DFT (r2SCAN) predicts that Sn2Au2Pd3 (R-3m) has a mean Bader charge (Pd) of -0.33 e, a mean Bader charge (Au) of -0.31 e and a mean Bader charge (Sn) of 0.81 e.
DFT (r2SCAN) gives ScBi2AgS5 (Cmc2_1) a mean Bader charge (Ag) of 0.41 e, a mean Bader charge (Bi) of 1.36 e, a mean Bader charge (Sc) of 1.86 e and a mean Bader charge (S) of -1.00 e.
DFT (r2SCAN) predicts that Ca2Pd5Sb2 (P4/mmm) has a mean Bader charge (Ca) of 1.43 e, a mean Bader charge (Pd) of -0.57 e and a mean Bader charge (Sb) of 0.00 e.
DFT (r2SCAN) predicts that KLaFe(CN)6 (P-31c) has a mean Bader charge (K) of 0.89 e, a mean Bader charge (La) of 2.29 e, a mean Bader charge (Fe) of 1.06 e, a mean Bader charge (C) of 0.88 e and a mean Bader charge (N) of -1.59 e.
DFT (r2SCAN) predicts that Sc2CO (R-3m) has a mean Bader charge (Sc) of 1.81 e, a mean Bader charge (C) of -2.12 e and a mean Bader charge (O) of -1.49 e.
DFT (r2SCAN) predicts that SrZn2Ge2 (I4/mmm) has a mean Bader charge (Sr) of 1.40 e, a mean Bader charge (Zn) of 0.12 e and a mean Bader charge (Ge) of -0.82 e.
DFT (r2SCAN) predicts that Nb2Co2Ni (Immm) has a mean Bader charge (Nb) of 1.08 e, a mean Bader charge (Co) of -0.83 e and a mean Bader charge (Ni) of -0.51 e.
DFT (r2SCAN) gives Ni4UP2 (P4_2/mnm) a mean Bader charge (U) of 1.63 e, a mean Bader charge (Ni) of 0.00 e and a mean Bader charge (P) of -0.82 e.
DFT (r2SCAN) predicts that RhNi3Ti3 (P6_3/m) has a mean Bader charge (Ti) of 1.34 e, a mean Bader charge (Ni) of -0.69 e and a mean Bader charge (Rh) of -1.94 e.
r²SCAN+rVV10 gives Bi2Ni (Pnma) a mean Bader charge (Ni) of -0.29 e and a mean Bader charge (Bi) of 0.14 e.
r²SCAN+U gives ZnCrB2O6 (R-3) a mean Bader charge (Zn) of 1.45 e, a mean Bader charge (Cr) of 2.15 e, a mean Bader charge (B) of 2.42 e and a mean Bader charge (O) of -1.41 e.
DFT (r2SCAN) gives ZrPt12In3 (P4/mmm) a mean Bader charge (Zr) of 1.96 e, a mean Bader charge (Pt) of -0.45 e and a mean Bader charge (In) of 1.13 e.